Computed values

- orthorhombic WMo2VTe8 in Pmm2, neutral Te vacancy (Vac_Te) (site 3 of 4), calculated in a cell of 24 atoms: TASK (remark: doubtful: the cell, or its vacuum, may be too small for this result) average DOS within approximately ±0.4 eV of the Fermi level 0.262 states/eV per atom, spin polarisation near the Fermi level 14.28 %, total magnetization of the cell 1.455 μB, maximum local spin moment 2.152 μB
- Hf5Zr3N2 in C2/c, neutral Zr vacancy (13-fold site), 40-atom cell: hybrid DFT (HSE06) average DOS within approximately ±0.4 eV of the Fermi level 0.672 states/eV per atom